According to DFT (PBEsol), F6 K1 Rh1 (space group R-3m, rhombohedral) has a calculated band gap of 0.00 eV.
At the hybrid DFT (HSE06) level, Cu1 Ni3 Pt2 (space group P4/mmm, tetragonal) shows a density of states N(E) averaged over approximately E_F ± 0.4 eV of 0.399 states/eV per atom, a spin polarization P close to the Fermi level of -48.40 % and a largest local spin magnetic moment μ_spin of 1.285 Bohr magnetons.
At the DFT (r2SCAN) level, a Ga_Au center (next to 3 In and 6 Lu) in Au1 In1 Lu1 (space group P31m, trigonal) (1 in 9) shows a lattice constant a of 7.504 Å, a lattice parameter c of 4.034 Å, an average nearest-neighbor distance at the 9-coordinate dopant site of 2.978 Å and a change in cell volume per atom of 0.319 %.
At the TM level, the As1 Rh1 Sr1(11-20) surface (space group P63/mmc, hexagonal) (4.2 Å film) shows an E_vac − E_F of 3.33 eV.
At the hybrid DFT (HSE06) level, Ag1 Cu1 In2 Se8 Sn2 (space group Imm2, orthorhombic) shows an average distance between Ag and its 4 nearest neighbours of 2.597 Å.
According to AM05, Ca2 O8 Ru3 (space group P1, triclinic) (remark: doubtful: the moment doesn't fit the electron count, so bands are partly filled on this k-mesh) has a largest local spin magnetic moment μ_spin of 1.047 Bohr magnetons.
According to rVV10, a neutral V_S center (site 6 of 10) in ordered W0.8Mo0.2S2 (space group R3m, rhombohedral) (45-atom cell, from the pure elements) has an E_form of 2.99 eV.
At the hybrid DFT (HSE06) level, a Zr_Ta center (site 5 of 5) in C2 N3 Ta5 (space group Cm, monoclinic) (1 in 15) shows a density of states N(E) averaged over approximately E_F ± 0.4 eV of 0.366 states/eV per atom.
At the DFT (r2SCAN) level, Co4 Mg1 Zr3 (space group C2/m, monoclinic) shows a lattice constant a of 7.723 Å, a b-axis length of 4.451 Å, a lattice parameter c of 7.737 Å, a D_calc of 7.071 g/cc, a mean nearest-neighbour distance of 2.689 Å and an average distance between Co and its 8 nearest neighbours of 2.733 Å.
According to MS2, TeSO4 (space group Ima2) (remark: doubtful: it includes the strain energy of another functional's geometry) has a ΔE_f of -1.14 eV/atom.
At the DFT (r2SCAN) level, an In_Ge center in Ge1 Hf2 O8 Ti1 (space group Cmmm, orthorhombic) (1 in 4) shows a lattice constant a of 6.596 Å, a b-axis length of 6.673 Å, a lattice parameter c of 6.221 Å, an average nearest-neighbor distance at the 6-coordinate dopant site of 2.151 Å and a change in cell volume per atom of 2.281 %.
At the hybrid DFT (HSE06) level, the Cu2 Li1 Si1(110) surface (space group Fm-3m, cubic) (6.0 Å film) shows a calculated band gap of 0.00 eV.